Formula, Space group, Method, Result
BaCe2NiS5, No. 140, r2SCAN shifted to the HSE06 gap, RI (long-wavelength limit) 2.64; optical dielectric constant 6.96; n(589 nm) 3.36; long-wavelength birefringence 0.242; Δn at 589 nm 1.033; direct absorption onset at α = 1 μm⁻¹ 2.24 eV
Sn3Te2Se, No. 71, r2SCAN+rVV10, small-sphere absorption in water over the 400–700 nm range 8.5 μm²/μm³; small-sphere absorption in water over the 700–1350 nm range 1.9 μm²/μm³
La6PdTe2, No. 189, r2SCAN+rVV10, calculated bandgap 0.0 eV
Ca2InGa, No. 123, r²SCAN, wavelength of the reflectance dip 490 nm; R at the reflectance dip 46 %
Ba3In2Te6, No. 15, r2SCAN+rVV10, E above hull 52 meV per atom; cohesive energy 3.78 eV per atom; mass density 5.50 g/cm³; formation energy E_f calculated with spin–orbit coupling (SOC) -1.322 eV per atom
YRh4ZnIn2, No. 123, r²SCAN, ε2^inter(3 eV) 14; ε2^inter(5 eV) 7.7
K2CoS2, Ibam, r2SCAN+rVV10, electron effective mass m* 17.00 m₀
Hf8MoPt2, No. 12, r²SCAN, "resistivity × MFP, worst axis 47.3 ×10⁻¹⁶ Ω m²"
RaMnF6, No. 166, r2SCAN+U, E above hull 0.0 meV per atom; mass density 5.62 g/cm³; formation energy E_f calculated with spin–orbit coupling (SOC) -3.272 eV per atom
LaMg2MnH8, No. 164, r²SCAN, "5d-projected electron count per La site in the occupied bands 1.9; lanthanum 5d band centre (filled states only, valence band top at zero) -3.87 eV; 4f-projected electron count per La site in the occupied bands 0.2; lanthanum 4f band centre (filled states only, valence band top at zero) -2.29 eV; 3d-projected electron count per Mn site in the occupied bands 6.4; manganese 3d band centre (filled states only, valence band top at zero) -1.04 eV"
V2NiPd9, No. 123, r²SCAN, Drude plasma frequency 3.07 eV; √⟨v_F²⟩ 2.11 ×10⁵ m/s; ρλ 12.5 ×10⁻¹⁶ Ω m²; smallest principal plasma frequency 2.21 eV; maximum Drude plasma frequency 3.41 eV; resistivity scaling figure of merit ρλ for the best axis 10.4 ×10⁻¹⁶ Ω m²
Ag3IrF7, No. 8, r²SCAN, electron effective mass m* 12.00 m₀